Calculated properties

Crystal	Symmetry	Case	Theory	Remark	Minimum site-exchange energy of two unlike atoms [eV]
Y7In3N2	No. 65	-	DFT (r2SCAN)	-	2.40
Sc3MgCo2	No. 123	-	DFT (r2SCAN)	-	1.21
LaRuGe	No. 129	-	DFT (r2SCAN)	another defect is cheaper	3.34
LaCo2Ge2	No. 139	-	DFT (r2SCAN)	-	2.12
Co3Ga	No. 194	-	DFT (r2SCAN)	-	0.04
AgSc6S4	Cmcm	elements: metals	DFT (r2SCAN)	-	2.93
PbTm2S4	No. 62	-	DFT (r2SCAN)	-	1.10
Cu2InBSe4	No. 121	elements: metals	DFT (r2SCAN)	-	0.89
Fe2Co2Ge	No. 166	elements: metals	DFT (r2SCAN)	-	-0.03
HfTe4	P4/mcc	-	DFT (r2SCAN)	-	3.44
Tl2CdTe2	P21/c	-	DFT (r2SCAN)	-	0.66
BaYCuTe3	No. 63	-	DFT (r2SCAN)	another defect is cheaper	2.01
Sr3TlN	C2/m	-	DFT (r2SCAN)	-	2.25
NbRh7	No. 225	-	DFT (r2SCAN)	-	-0.02
SrTe2	No. 140	-	r²SCAN+rVV10	-	3.63
CuAl2-type FeGe2	-	elements: metals	DFT (PBEsol)	-	2.64
La4Sb3	No. 220	-	r²SCAN+rVV10	-	4.76
CoBe3	No. 123	-	DFT (r2SCAN)	-	0.88
Sc4Sb3	No. 220	-	r²SCAN+rVV10	-	4.33
Zn2SnGeN4	Pmn21	-	DFT (r2SCAN)	-	0.42
sulvanite-type Cu3TaS4	No. 215	-	r²SCAN+rVV10	-	3.35
Rh7Sb	No. 225	-	DFT (r2SCAN)	-	0.66
CuZn2GaS4	I-42m	-	DFT (r2SCAN)	-	0.30
CdZnTe2	I-42d	-	r²SCAN+rVV10	-	0.10